First-principles data

formula; system; method; remark; result
conversion of aqueous [Pb(NH₂OH)(H₂O)₅]²⁺ to [Pb(NH₂OH)(OH)(H₂O)₂]⁺ and H⁺ accompanied by loss of 2 H₂O molecules; ligand, in any protonation state: hydroxylamine; PBE0-D3(BJ)/SMD//B3LYP-D4 with 12 explicit outer waters; "the same calculation in ωB97M-V/SMD missed its lab check; the method's mean absolute error on like measurements is 2.2 log units"; ionisation constant pKa at 25 °C 6.3
α-cristobalite SiO₂(101) at a single-silanol coverage of 4.9 groups/nm²; "etch step (*O)3SnF + H2O(g) → (*O)2SnF(OH)···*OH (H2O adding across the Sn-O back bond; Sn in place of the reacting Si atom), in-plane cell area of 1.63 nm²"; transition-state theory on HSE06-D3(BJ)//r2SCAN+rVV10 with a ωB97M-V cluster correction; r2SCAN+rVV10 missed its lab check on barriers; "log10 of the forward rate per vacant site (s⁻¹) from the gas at a reactant partial pressure of 1 Torr and 250 °C 3.3; log10 of the forward rate per vacant site (s⁻¹) from the gas at a reactant partial pressure of 1 Torr and 600 °C 2.8; log₁₀ of the surface reaction rate constant k (s⁻¹) from the adsorbed state at 25 °C 1.5; log₁₀ of the surface reaction rate constant k (s⁻¹) from the adsorbed state at 250 °C 6.5; log₁₀ of the surface reaction rate constant k (s⁻¹) from the adsorbed state at 600 °C 9.1"